{"formula": "ordered Ba0.5Sr0.5ZrO3", "sg": "Amm2, #38", "case": "input geometry with Cm symmetry", "xc": "PBE", "energy relative to the Amm2 structure [meV/atom]": 0.00}
{"formula": "ordered PbZr0.5Ti0.5O3", "sg": "P4mm, #99", "xc": "PBEsol", "energy relative to the Amm2 structure [meV/atom]": -11.56}